Simulation summary

tantalum gallium nitride Ta3Ga2N in P4_132, No. 213, phosphorus substitutional on nitrogen (P_{N}), 12.5% P; PBEsol (remark: doubtful: the average over energy may be far from the value at the Fermi level itself, and can even change the other way); density of states N(E) averaged over approximately E_F ± 0.4 eV 0.423 states/eV per atom
intermetallic Ni5Al3 in Cmmm, No. 65, platinum substitutional on nickel (Pt_{Ni}) (next to 6 Al and 7 Ni), 1 in 20; PBEsol; density of states N(E) averaged over approximately E_F ± 0.4 eV 0.445 states/eV per atom
magnesium tin indium sulfide MgSnIn4S8 in R3m, No. 160, mercury substitutional on indium (Hg_{In}) (6-fold site), 1 in 8; PBEsol; density of states N(E) averaged over approximately E_F ± 0.4 eV 0.173 states/eV per atom
intermetallic Pt9ZnSn2 in P4/mmm, No. 123, neutral antisite zinc on the platinum sublattice (Zn_{Pt}) (site 3 of 4), 24-atom cell; HSE06; density of states N(E) averaged over approximately E_F ± 0.4 eV 0.352 states/eV per atom
TiRuPtAl in P4mm; PBEsol; density of states N(E) averaged over approximately E_F ± 0.4 eV 0.608 states/eV per atom
intermetallic MoCr2 in P6_3/mmc, No. 194, neutral carbon interstitial (C_{i}), 36-atom cell; BEEF-vdW; density of states N(E) averaged over approximately E_F ± 0.4 eV 1.220 states/eV per atom
AlB2-type YSi2, iridium substitutional on silicon (Ir_{Si}), 2.08% Ir; HSE06; density of states N(E) averaged over approximately E_F ± 0.4 eV 0.408 states/eV per atom
hafnium titanium indium carbide Hf2TiInC in P2/m, No. 10, scandium substitutional on hafnium (Sc_{Hf}), 1 in 12; r²SCAN; density of states N(E) averaged over approximately E_F ± 0.4 eV 0.612 states/eV per atom
A15 Mo3Ge in Pm-3n, Hf substituting for Mo, 1 in 24; PBEsol; density of states N(E) averaged over approximately E_F ± 0.4 eV 0.490 states/eV per atom
L12 Pt3In, magnesium substitutional on indium (Mg_{In}), 1 in 8; PBEsol; density of states N(E) averaged over approximately E_F ± 0.4 eV 0.704 states/eV per atom
Nb1 Se7 Te1 W3 in P3m1, No. 156, phosphorus substitutional on selenium (P_{Se}) (site 4 of 7), 1 in 21; HSE06+D3(BJ); density of states N(E) averaged over approximately E_F ± 0.4 eV 0.206 states/eV per atom
mcbirneyite (Cu3V2O8); PBEsol; density of states N(E) averaged over approximately E_F ± 0.4 eV 0.319 states/eV per atom; spin polarisation in the vicinity of the Fermi level -37.27 %; maximum atom-resolved spin moment 0.505 μ_B